Zr6GaN4 (Cmcm, no. 63) | DFT-r2SCAN | intrinsic resistivity at 300 K: 60.0 micro-ohm cm
Zn3AsP (P42/nmc), (101) surface | DFT-r2SCAN | specific surface energy: 0.37 J m-2
Fe2Pt3 (Fdd2), (100) surface | DFT-r2SCAN | specific surface energy: 1.70 J m-2
Mo4TaTiSc4C10 (R3m, no. 160) | DFT-r2SCAN | theoretical band gap: 0.00 eV
MoNb4Ti2Hf (R3m, no. 160) | DFT-r2SCAN | ΔHf: 0.02 eV atom⁻¹
LuTh2H6 (I4/mmm) | DFT-r2SCAN | ρ_calc: 9.44 g/cc | E_hull (compound itself excluded from the hull): 0 meV atom⁻¹ | cohesion energy: 3.98 eV atom⁻¹ | D(EF): 0.19 per eV per atom
Sc3CCl3 (I4132, no. 214) | DFT-r2SCAN | ρ_calc: 3.36 g/cc | E_hull (compound itself excluded from the hull): 7 meV atom⁻¹ | cohesion energy: 5.16 eV atom⁻¹ | D(EF): 0.33 per eV per atom
CaSr3Ba6Ge4N12 (P1, no. 1) | DFT-HSE06 | ΔHf: -0.63 eV atom⁻¹
GaAl4 (I4/mmm) | DFT-r2SCAN | mean atomic volume: 16.1 A^3/atom
(11-21) SnIrHf surface (P-62m, no. 189) | DFT-r2SCAN | specific surface energy: 1.38 J m-2
IrBaLiF6 (P-31c, no. 163) | DFT-r2SCAN | bulk elastic modulus: 54 GPa
WBaO3F2 (Pm, no. 6) | DFT-r2SCAN | magnetic moment: 0.00 μB/atom
Sr2CdP2 (Cmc21), carriers: both | DFT-HSE06 | HSE06 conduction-band effective mass in the light-mass direction: 0.18 m_e | effective mass m* of electrons along the axis of largest mass from the HSE06 hybrid functional: 0.23 m_e | conduction-band DOS effective mass from HSE06: 0.19 m_e | assured HSE06 electron DOS effective mass: 0.19 m_e | HSE06 conduction-band complexity factor: 0.9 | assured electron complexity factor (HSE06): 0.9
LiGeTaO5 (P21/c), (100) surface | r2SCAN+rVV10 | ionization energy: 6.63 eV
2H-AlCuO2, temperature: 300, grain: 1000 | Boltzmann equation in r2SCAN | lattice thermal conductivity (κxx + κyy + κzz)/3 at room temperature (r2SCAN, BTE): 63.88 W/mK | lattice thermal conductivity along the least conductive direction at room temperature (BTE, r2SCAN): 55.22 W/mK | ratio of largest to smallest principal lattice thermal conductivity at room temperature from the phonon Boltzmann equation at the r²SCAN level: 1.47 | mean relative phonon linewidth at room temperature (BTE, r2SCAN): 1.39 % | wave-like tunneling fraction of the lattice thermal conductivity at room temperature from the Boltzmann transport equation with r2SCAN: 0.35 % | κl,avg at room temperature and grain size d = 1000 nm from r²SCAN Boltzmann transport calculations: 50.02 W/mK; vs experimental value: AlCuO2 (delafossite, R-3m): thermal conductivity = 3.5 W/(m K) (298 K)
SbN (P63mc, no. 186) | DFT-r2SCAN | ρ_calc: 5.17 g/cc | E_hull (compound itself excluded from the hull): 679 meV atom⁻¹ | cohesion energy: 3.00 eV atom⁻¹